We ran HSE06 on r2SCAN geometries on a Ga atom (bonded to 5 O; 3.51 Å from the defect) at an O vacancy (charge 0; the missing O was bonded to 1 In, 1 Ga and 1 Zn; nearest metals Zn at 1.7 Å, Ga at 1.7 Å, In at 2.5 Å, Ga at 2.6 Å and In at 2.9 Å) in non-crystalline InGaZnO4 (remark: such values missed their lab check; a learned potential made the glass; includes a lasting rearrangement of the glass) and found that its ⁷¹Ga C_Q is -15.7 MHz. We ran optB88-vdW//rev-vdW-DF2 on AlBr adsorbed on Mo(110) (remark: the same calculation in rev-vdW-DF2 missed its lab check on binding energies; some starts fell apart, so it may be short-lived) and found that its harmonic Gibbs free energy of adsorption at 10 Pa and 200 °C is -1.50 eV, its harmonic Gibbs free energy of adsorption at 10 Pa and 300 °C is -1.26 eV and its harmonic Gibbs free energy of adsorption at 10 Pa and 400 °C is -1.03 eV. We ran r2SCAN on HSE06 geometries on a vacancy of O next to a vacancy of O in α-quartz SiO2 in P3221 (charge +1, spin 1/2, about C1 symmetry) (remark: this charge is never the stable one) and found that its summed spin population Σρ(O) is 0.22 electrons and its summed spin population Σρ(Si) is 0.78 electrons. We ran DFT-HSE06 on an O vacancy with added F near the interface of amorphous HfO2 on amorphous InGaZnO4 (1.0 Å into the amorphous InGaZnO4 from interface 1) (remark: one site in one model; one charge is only metastable; the glass itself may hold the carrier; includes a wider rearrangement of the stack; this method missed its lab check) and found that its trap energy ET − EV for the 0/-1 transition, with respect to the a-InGaZnO4 valence band is 2.69 eV. We ran DFT (LDA) on monoclinic (P21/c) Hf0.5Zr0.5O2 with Nd on 12.5% of the cation sites and compensating vacancies on 3.12% of the O sites (stress-free, one quasi-random Hf14Zr14Nd4O62 cell) (remark: not checked against measurements) and found that its ΔE vs. Pca2_1 is -8.5 meV per formula unit. When a Si atom (bonded to 2 H and 2 Cl) of intact adsorbed SiH2Cl2 on (2×2)-O_hcp/Ru(0001) at θ_O = 0.25 (adsorbate coverage of 0.99 per nm²) is calculated with PBEsol ΔSCF on r2SCAN+rVV10 geometries (remark: its lab check passed, but had no case like this; at best metastable, as a reacted form is lower), the Si 2p3/2 core-level binding energy relative to EF (calibrated against one experimental peak) is 101.77 eV. We ran LDA + Kubo-Greenwood on PBEsol geometries on a random distribution of interstitial carbon in Co in P63/mmc (c = 12.0/100 per lattice site, FM starting guess, static ions, averaged over current directions) (remark: not checked against measurements; functionals differ widely on it) and found that its spin-up residual resistivity (spin parallel to the initial moments) is 65 uOhm cm and its residual resistivity ρ_↓ of the spin channel antiparallel to the initial magnetic moments is 120 uOhm cm. We ran rev-vdW-DF2 on In in place of one Al atom 1.1 Å below the Al-terminated Al3Ta(110) surface and found that its In height above the topmost atoms of the clean surface is -0.75 Å, its shift of In from its lattice site is 0.31 Å, its distance from the indium atom to its nearest aluminum neighbor is 2.74 Å, its distance from the indium atom to its nearest tantalum neighbor is 2.80 Å, its q_Bader(In) is -0.68 e and its largest host-lattice atomic displacement u_max is 0.11 Å. When *CH2NH2 → *CHNH2 + *H on NbSi2(10-12) (Si-terminated) is calculated with RPBE//rev-vdW-DF2 (remark: the surface itself rearranges), the forward activation barrier from the adsorbed reactant is 1.25 eV. We ran CCSD(T)//ωB97X-D3(BJ) on the gas-phase dissociative electron attachment e⁻ + toluene → Ph⁻ + CH3 (remark: not checked against measurements) and found that its thermochemical threshold Eth(0 K) is 3.26 eV. When gaseous FeCp⁺ (quintet, cation of: (cyclopentadienyl)iron) is calculated with ωB97X-D3(BJ), the shortest center-to-ligand Fe-C distance is 2.148 Å and the max. central atom-ligand distance d(Fe-C) is 2.229 Å. When the Cl adatom on hydroxylated monoclinic HfO2(001) with 7.6 bridging OH per nm² (0.95 adsorbates per nm²) is calculated with r2SCAN+rVV10, the substrate deformation energy E_def,sub is 0.56 eV, the adsorbate-surface interaction energy E_int at the adsorbed geometry is -1.96 eV, the adsorption energy contribution from nonlocal vdW correlation is -0.17 eV, the adsorption ΔZPE is 0.03 eV and the highest-frequency harmonic mode of the adsorbate is 242 cm-1. We ran r2SCAN with HSE06 band edges on B_i in hafnium zirconium oxide (HfZrO4) in Cmmm (under the most favourable growth conditions for the dopant, Δμ_B = -0.18 eV relative to the elemental phase) (remark: a lower state may be missing; the host itself is unstable; the chemical potentials are unsure; not checked against measurements) and found that its formation energy in the -4 charge state with the Fermi level at the valence band maximum is 22.38 eV and its formation energy with the Fermi level at midgap is -1.28 eV. We ran rev-vdW-DF2 on the reaction Mo(N(CH3)2)2N* + H* → Mo(N(CH3)2)N* + HN(CH3)2* on Mo/N-terminated β-Mo2N(001) (remark: the saddle is only one stage's, and another may be higher; DFT didn't follow the whole path) and found that its Mo-N separation at the saddle point for the dissociating bond is 2.19 Å, its N-H separation at the saddle point for the nascent bond is 1.35 Å, its imaginary frequency of the transition state (magnitude, rigid slab) is 1088 cm-1, its q_ads(TS), net Bader charge is -0.68 e and its ZPE(TS) − ZPE(reactant state) is 0.03 eV. When a Zn atom (bonded to 5 O; 3.09 Å from the defect) at an O vacancy holding one H (charge +1; as H on metal; the missing O was bonded to 3 Ga; nearest metals Ga at 1.7 Å, Ga at 2.0 Å, Ga at 2.7 Å, Zn at 3.2 Å and Zn at 3.2 Å) in amorphous Ga-Zn oxide (Ga:Zn = 1:1) is calculated with DFT-r2SCAN (remark: such values missed their lab check; a learned potential made the glass), the ⁶⁷Zn quadrupolar coupling constant C_Q is 13.1 MHz and the EFG asymmetry parameter η is 0.14. We ran HSE06 on r2SCAN geometries on an In atom (bonded to 5 O at 2.05 to 2.20 Å) in amorphous InGaZnO_x (In/Ga/Zn molar ratio 5/1/3) (defect-free, melt-quenched sample 3) (remark: such values missed their lab check, which had only other elements; a learned potential made the glass) and found that its ¹¹⁵In quadrupolar coupling constant C_Q is -125 MHz. When the reaction Si-Si + HF → Si-F + H-Si of one molecule with one Si-Si bond in hydrogenated amorphous silicon, with 10% H (modelled as H12Si108) (at one 2.37 Å bond picked as typical, with the attacked Si bonded to 4 Si, and the leaving Si to 4 Si at angles of 90°, 96° and 116° to the bond) is calculated with r2SCAN on r2SCAN+rVV10 geometries (remark: the same calculation in r2SCAN+rVV10 missed its lab check on reaction energies; a learned potential made the glass; some cells of the glass have a lower form), the overall reaction energy from the free gas molecule and guest-free glass to the product (negative if downhill) is -0.33 eV. We ran r2SCAN+rVV10//rev-vdW-DF2 on the reaction CO* → C* + O* on Al-terminated θ-CuAl2(001) (remark: not checked against measurements) and found that its surface reaction energy ΔE, each adsorbate in its own cell is -2.29 eV. We ran r2SCAN ΔSCF on r2SCAN+rVV10 geometries on a surface Si atom (bonded to 4 Ni and Si, and to N of the adsorbate; 0.2 Å above the adsorbate-free surface's top heavy atom) beside intact adsorbed SiMe3(NMe2) on clean NiSi(010) (Pnma setting, b the shortest axis) (adsorbate coverage of 0.89 per nm²) (remark: its lab check passed, but had no case like this; the thin slab distorts; the surface is metastable, as it has a lower form) and found that its Si 2p3/2 core-level binding energy relative to EF (calibrated against one experimental peak) is 99.89 eV, its Si 2p3/2 chemical shift referenced to the substrate's own Si 2p3/2 line is 0.32 eV, its initial-state Si 2p3/2 chemical shift referenced to the substrate signal is 0.29 eV and its final-state component of the Si 2p3/2 CLS (referenced to the substrate line) is 0.03 eV. When a free-standing 0.8 nm thick (0001) film of MoP in P-6m2 (5 atomic layers, both faces Mo-terminated, with 5.5 O atoms/nm² adsorbed in an ordered layer on the top face, 300 K, current along [1-100]) is calculated with RPBE on rescaled r2SCAN geometries (remark: not checked against measurements), the ballistic Landauer conductance per unit width at μ − EF = -0.2 eV is 7.70 G₀/nm, the ballistic Landauer conductance per unit width at μ − EF = -0.1 eV is 7.67 G₀/nm, the ballistic Landauer conductance per unit width at μ − EF = +0.1 eV is 5.15 G₀/nm and the ballistic Landauer conductance per unit width at μ − EF = +0.2 eV is 5.22 G₀/nm. When Au_Si in Si (charge +1, spin 1, about Cs symmetry, nucleus: Si with 3 Si at 2.33 to 2.38 Å and 1 Au at 2.44 Å, 2.44 Å from the atom with the most spin, mean of 2 alike) is calculated with DD-PBE0 on HSE06 geometries (remark: the ground state is unsure), the N↑ − N↓ in the atom's Voronoi cell is 0.204 electrons. We ran DFT-r2SCAN on barium copper phosphide (Ba2Cu3P4) in Ibam (r2SCAN cell and atomic positions, with b > a > c) and found that its average carrier speed at the Fermi level is 5.02 ×10⁵ m/s. We ran DFT-r2SCAN on P substituting for Co at the coincidence interface of Si-terminated CoSi2(111) with Ti(0001) (one solute atom per 0.86 nm², matched at 7:12 surface cells, rotated by 10.9°, Ti strained by -2.2% and -2.2%) (remark: not checked against measurements; an idealized interface, with no sites tried inside the Ti; the partner has distorted; the host has moments that may be an artifact; the interface was relaxed in a higher electronic state) and found that its solute segregation energy to the energetically preferred site from a substitutional site in bulk CoSi2 (negative if bound) is -0.05 eV. When Er on Mg's site in MgO in Fm-3m (with the pure elements as reservoirs) is calculated with DFT-HSE06 (remark: the guest's 4f shell is frozen; not checked against measurements), the formation energy with the Fermi level at midgap is -0.40 eV, the equilibrium charge state for a mid-gap Fermi level is 1 e and the formation energy in the +1 charge state with the Fermi level at the valence band maximum is -3.67 eV. When an Al atom (bonded to 4 O at 1.77 to 1.98 Å and 1 Si at 2.58 Å; 1.5 Å from the defect's centre; 0.2 Å into the amorphous Al2O3 from the interface) at an O vacancy (charge 0; 0.5 Å into the amorphous SiO2 from the interface) in a stack of a-Al2O3/a-SiO2 stack is calculated with PBEsol ΔSCF on HSE06 geometries (remark: atoms' shifts narrowly missed their lab check; one small model of the interface; the frozen core made Al's shifts 12% off in test molecules), the Al 2p core-level shift (CLS) referenced to the same atom in the defect-free cell is 0.06 eV, the contribution of initial-state effects to the aluminum 2p XPS shift compared with the same atom without the defect is 0.43 eV and the final-state component of the Al 2p CLS vs. the same atom in the defect-free cell is -0.37 eV. When the reaction TaCp(CO)4* → TaCp(CO)3* + CO* on Si-terminated TaSi2(10-12) is calculated with RPBE//rev-vdW-DF2 (remark: the surface itself rearranges; no saddle, and the path may rise further; the reactant is unbound in this method, so this means little), the peak energy of the proposed reaction pathway with respect to the adsorbed reactant is 0.32 eV. We ran r2SCAN + a Boltzmann size-effect model on D022 TaNi3 in I4/mmm ((111) top surface, current along [1-10], single crystal with fully diffuse surfaces) (remark: not checked against measurements; its bulk resistivity comes from a calculation that missed its lab check) and found that its ρ_film (5 nm, 295 K) is 24.7 uOhm cm, its ρ_film (10 nm, 295 K) is 17.1 uOhm cm and its ρ_film (20 nm, 295 K) is 12.9 uOhm cm. We ran G₀W₀@r2SCAN + r2SCAN relaxation energies on N_i in tetragonal BaTiO3 in P4mm (remark: the perfect host is probably unstable at 0 K; a lower state may be missing; the host's gap is unsure; not converged with the cell's size; not checked against measurements) and found that its triple donor level (2+/3+) above Ev is 0.88 eV and its acceptor level (−/0) above Ev is 2.26 eV. When an O atom (bonded to 2 In, 1 Ga and 1 Zn; 3.89 Å from the defect) at an O vacancy holding one H (charge +1; as H on metal; the missing O was bonded to 1 Ga and 2 Zn; nearest metals Zn at 1.9 Å, Ga at 1.9 Å, Zn at 2.3 Å, Zn at 3.5 Å and In at 3.6 Å) in amorphous InGaZnO_x (In/Ga/Zn molar ratio 1/1/4) is calculated with LAK on r2SCAN geometries (remark: such values missed their lab check; a learned potential made the glass), the NQCC C_Q for ¹⁷O is 3.58 MHz. We ran HSE06 on r2SCAN+rVV10 geometries on layered hexagonal (held flat) GaN with Y on 8.33% of the cation sites (clamped to the wurtzite phase's (0001) plane at +1% biaxial strain, one quasi-random Ga44Y4N48 cell) (remark: not checked against measurements) and found that its VBM relative to the wurtzite film's VBM (anion-aligned) is 0.36 eV and its E_CBM − E_CBM(wurtzite film), aligned at the anions is 0.22 eV. When the asymmetric 51.7° grain boundary (6 -8 5)/(2 0 -1) (Σ25) in fcc Rh is calculated with DFT-r2SCAN (remark: not checked against measurements), the specific grain boundary energy is 1.52 J/m^2. We ran optB88-vdW//rev-vdW-DF2 on Al(Me-amd)(C2H5)2(ads) → Al(C2H5)2(ads) + Me-amd(ads) on CoAl(110) (Al/Co-terminated) (Me-amd: N,N'-dimethylacetamidinate) (remark: the same calculation in rev-vdW-DF2 missed its lab check) and found that its forward activation barrier from the adsorbed reactant is 0.09 eV and its transition-state energy referenced to the vapour-phase reactant is -1.84 eV.